Calculated properties

CuFeRh2O5 [P-6m2]
functional: r²SCANh
formation energy: -1.14 eV/atom

Nb2VO5 [Cc]
functional: r²SCAN+U
formation energy: -2.67 eV/atom